First-principles data

With r2SCAN+rVV10, we obtain for PbTiO3 (lead(II) titanate) in No. 11 an elastic constant C11 of 184 GPa, an elastic constant C12 of 64.5 GPa, an elastic constant C13 of 38.1 GPa, an elastic constant C22 of 265 GPa, an elastic constant C23 of 22.3 GPa and an elastic constant C33 of 42.4 GPa. With DFT (r2SCAN), we obtain for Mn2RhZn in F-43m an elastic constant C11 of 145 GPa, an elastic constant C12 of 126 GPa and an elastic constant C44 of 111 GPa. Calculations on MgCo3Al2 in No. 123 with DFT (r2SCAN) yield an elastic constant C11 of 263 GPa, an elastic constant C12 of 76.1 GPa, an elastic constant C13 of 61.6 GPa, an elastic constant C33 of 172 GPa, an elastic constant C44 of 133 GPa and an elastic constant C66 of 128 GPa. With DFT (r2SCAN), we obtain for NaNd3GeS7 in P63 an elastic constant C11 of 112 GPa, an elastic constant C12 of 37.4 GPa, an elastic constant C13 of 52.2 GPa, an elastic constant C33 of 97.8 GPa and an elastic constant C44 of 42.2 GPa. With DFT (r2SCAN), we obtain for Sc4Ni5Al in No. 123 an elastic constant C11 of 171 GPa, an elastic constant C12 of 101 GPa, an elastic constant C13 of 91.9 GPa, an elastic constant C33 of 203 GPa, an elastic constant C44 of 51.7 GPa and an elastic constant C66 of 65.2 GPa. Calculations on Ca2YPd9 in No. 123 with DFT (r2SCAN) yield an elastic constant C11 of 146 GPa, an elastic constant C12 of 105 GPa, an elastic constant C13 of 103 GPa, an elastic constant C33 of 143 GPa, an elastic constant C44 of 58.9 GPa and an elastic constant C66 of 58.9 GPa. With r2SCAN+rVV10, we obtain for C6H7IO3 in No. 4 an elastic constant C11 of 30.2 GPa, an elastic constant C12 of 9.8 GPa, an elastic constant C13 of 7.1 GPa, an elastic constant C22 of 20.1 GPa, an elastic constant C23 of 3.5 GPa and an elastic constant C33 of 54.1 GPa. With DFT (r2SCAN), we obtain for Nb2RhPt6 in No. 12 an elastic constant C11 of 358 GPa, an elastic constant C12 of 220 GPa, an elastic constant C13 of 199 GPa, an elastic constant C22 of 376 GPa, an elastic constant C23 of 208 GPa and an elastic constant C33 of 362 GPa. Calculations on CaPd9In2 in No. 123 with DFT (r2SCAN) yield an elastic constant C11 of 161 GPa, an elastic constant C12 of 124 GPa, an elastic constant C13 of 128 GPa, an elastic constant C33 of 162 GPa, an elastic constant C44 of 64.1 GPa and an elastic constant C66 of 60.7 GPa. Calculations on Sc3Ag2Sn4 in No. 12 with DFT (r2SCAN) yield an elastic constant C46 of 0.4 GPa. With DFT (r2SCAN), we obtain for CoSbS in Pbca an elastic constant C11 of 269 GPa, an elastic constant C12 of 52.8 GPa, an elastic constant C13 of 46.6 GPa, an elastic constant C22 of 274 GPa, an elastic constant C23 of 44.6 GPa and an elastic constant C33 of 270 GPa. Calculations on NaICl4 (sodium tetrachloroiodate) in No. 15 with r2SCAN+rVV10 (remark: elastically unstable) yield an elastic constant C11 of 32.4 GPa, an elastic constant C12 of 4.8 GPa, an elastic constant C13 of 4.9 GPa, an elastic constant C22 of 18.4 GPa, an elastic constant C23 of 1.3 GPa and an elastic constant C33 of 23.8 GPa. With DFT (r2SCAN), we obtain for Y4Ni3Rh in No. 25 an elastic constant C44 of 41.2 GPa, an elastic constant C55 of 32.5 GPa and an elastic constant C66 of 29.1 GPa. With r2SCAN+rVV10, we obtain for SrNi(CN)4·5H2O in C2/m an elastic constant C44 of 0.8 GPa, an elastic constant C55 of 2.7 GPa, an elastic constant C66 of 8.7 GPa, an elastic constant C15 of -8.4 GPa, an elastic constant C25 of -2.1 GPa and an elastic constant C35 of -3.3 GPa. With r2SCAN+rVV10, we obtain for Ge4SbTe5 in Immm (remark: elastically unstable) an elastic constant C44 of -1.2 GPa, an elastic constant C55 of 41.1 GPa and an elastic constant C66 of 11.7 GPa. Calculations on Sr2PdZnN in No. 11 with DFT (r2SCAN) yield an elastic constant C11 of 77.3 GPa, an elastic constant C12 of 48.8 GPa, an elastic constant C13 of 30.4 GPa, an elastic constant C22 of 71.1 GPa, an elastic constant C23 of 40.6 GPa and an elastic constant C33 of 71.3 GPa.